{"compound": "InGaAl2O6", "space_group": "Cm, No. 8", "system": "neutral missing aluminum atom (6-fold site), 30-atom cell", "method": "PBEsol", "average outward relaxation of the first-neighbor shell around the defect [Å]": 0.311, "maximum displacement of a host atom from its unrelaxed position [Å]": 0.479}
{"compound": "Ba2HfZrO6", "space_group": "P4/mmm, No. 123", "system": "neutral missing oxygen atom (next to 1 Hf and 1 Zr), 30-atom cell", "method": "PBE", "average outward relaxation of the first-neighbor shell around the defect [Å]": 0.032, "maximum displacement of a host atom from its unrelaxed position [Å]": 0.080}
{"compound": "TiP-type ZrAs", "space_group": "P63/mmc", "system": "neutral As vacancy (site 2 of 2), 32-atom cell", "method": "r2SCAN", "average outward relaxation of the first-neighbor shell around the defect [Å]": 0.086, "maximum displacement of a host atom from its unrelaxed position [Å]": 0.099}
{"compound": "Mg2Zn3S5", "space_group": "Cm, No. 8", "system": "neutral missing sulfur atom (site 1 of 5), 30-atom cell", "method": "PBE", "average outward relaxation of the first-neighbor shell around the defect [Å]": -0.185, "maximum displacement of a host atom from its unrelaxed position [Å]": 0.535}
{"compound": "CuZnO2", "space_group": "P3m1, No. 156", "system": "neutral copper-on-zinc antisite defect, 36-atom cell", "method": "LDA", "average outward relaxation of the first-neighbor shell around the defect [Å]": -0.017, "maximum displacement of a host atom from its unrelaxed position [Å]": 0.059}
{"compound": "NbWTe4", "space_group": "P-6m2, No. 187", "system": "neutral tungsten-on-tellurium antisite defect (next to 3 W), 24-atom cell", "method": "rev-vdW-DF2", "average outward relaxation of the first-neighbor shell around the defect [Å]": -0.279, "maximum displacement of a host atom from its unrelaxed position [Å]": 0.285}
{"compound": "Cr3Si", "space_group": "Pm-3n, No. 223", "system": "neutral silicon-on-chromium antisite defect, 32-atom cell", "method": "PBE", "average outward relaxation of the first-neighbor shell around the defect [Å]": 0.006, "maximum displacement of a host atom from its unrelaxed position [Å]": 0.023}
{"compound": "CdTe", "space_group": "P3m1, No. 156", "system": "neutral cadmium-on-tellurium antisite defect, 36-atom cell", "method": "PBE", "average outward relaxation of the first-neighbor shell around the defect [Å]": 0.070, "maximum displacement of a host atom from its unrelaxed position [Å]": 0.176}
{"compound": "HfZrTi2O8", "space_group": "I-4, No. 82", "system": "neutral zirconium-on-titanium antisite defect (site 2 of 2), 24-atom cell", "method": "PBE", "average outward relaxation of the first-neighbor shell around the defect [Å]": 0.143, "maximum displacement of a host atom from its unrelaxed position [Å]": 0.165}
{"compound": "YSc2N3", "space_group": "C2/m, No. 12", "system": "neutral missing yttrium atom, 24-atom cell", "method": "PBE", "average outward relaxation of the first-neighbor shell around the defect [Å]": 0.101, "maximum displacement of a host atom from its unrelaxed position [Å]": 0.131}
{"compound": "Au2BiSbTe4", "space_group": "P1", "system": "neutral Au vacancy (site 1 of 2), 32-atom cell", "method": "PBE", "average outward relaxation of the first-neighbor shell around the defect [Å]": 0.169, "maximum displacement of a host atom from its unrelaxed position [Å]": 0.209}
{"compound": "Ge2BiSb3Te8", "space_group": "Pm", "system": "neutral Sb-on-Ge antisite (site 1 of 2), 28-atom cell", "method": "rev-vdW-DF2", "average outward relaxation of the first-neighbor shell around the defect [Å]": 0.096, "maximum displacement of a host atom from its unrelaxed position [Å]": 0.135}
{"compound": "Co4GeSi3", "space_group": "R3, No. 146", "system": "neutral missing cobalt atom (next to 6 Co, 1 Ge and 6 Si), 32-atom cell", "method": "PBE", "average outward relaxation of the first-neighbor shell around the defect [Å]": -0.033, "maximum displacement of a host atom from its unrelaxed position [Å]": 0.122}
{"compound": "diamond cubic Si", "system": "neutral lattice vacancy, 54-atom cell", "method": "PBEsol", "average outward relaxation of the first-neighbor shell around the defect [Å]": -0.175, "maximum displacement of a host atom from its unrelaxed position [Å]": 0.175}
{"compound": "Mg2SnGeO6", "space_group": "R3, No. 146", "system": "neutral missing tin atom, 40-atom cell", "method": "PBEsol", "average outward relaxation of the first-neighbor shell around the defect [Å]": 0.197, "maximum displacement of a host atom from its unrelaxed position [Å]": 0.384}
{"compound": "CaPd2As2", "space_group": "I4/mmm, No. 139", "system": "neutral arsenic-on-palladium antisite defect, 25-atom cell", "method": "r2SCAN", "average outward relaxation of the first-neighbor shell around the defect [Å]": 0.281, "maximum displacement of a host atom from its unrelaxed position [Å]": 0.290}